First-principles data

Cd4SeTe3 (space group Pmm2, no. 25) by r2SCAN meta-GGA => volume 33.5 Å³ per atom